Simulation summary

crystal & system & theory & remark & result \\
\hline
substrate-free HfO2 film 5 cation layers thick, cut parallel to the (010) plane of the monoclinic P21/c crystal & nothing adsorbed on either face & r2SCAN+rVV10 & not checked against measurements; it may have no barrier to the lower form; only metastable & ⟨d_bond⟩ in cation layer 1 from the higher-E_vac face 2.078 Å; ⟨d_bond⟩ in cation layer 2 from the higher-E_vac face 2.128 Å; ⟨d_bond⟩ in cation layer 3 from the higher-E_vac face 2.123 Å; ⟨d_bond⟩ in cation layer 4 from the higher-E_vac face 2.122 Å; ⟨d_bond⟩ in cation layer 5 from the higher-E_vac face 2.051 Å \\
freestanding ZrO2 membrane with (112) faces and 8 cation layers, derived from the tetragonal P42/nmc polymorph & indexed using lattice constants 3.6 × 3.6 × 5.2 Å, double-sided O adsorption as peroxo species, +3 O per face per lateral cell of 37 Å² & r2SCAN+rVV10 & not checked against measurements & mean cation–anion bond length in cation layer 1 (numbered from the surface, average of the two faces) 2.158 Å; mean cation–anion bond length in cation layer 2 (numbered from the surface, average of the two faces) 2.127 Å; mean cation–anion bond length in cation layer 3 (numbered from the surface, average of the two faces) 2.185 Å; mean cation–anion bond length in cation layer 4 (numbered from the surface, average of the two faces) 2.143 Å \\